First-principles data

Task: estimate the TASK result for near-interfacial H_i defect in an a-HfO₂/a-In₂O₃ stack (0.9 Å from interface 1 in a-In₂O₃, bonded to 1 O for q = +1 and to 2 In for q = -1) (remark: one site in one model; one charge is only metastable; its depth differs with its charge; the same calculation in HSE06 missed its lab check).
Answer: transition level above valence band of amorphous In2O3 (+1/-1) 3.00 eV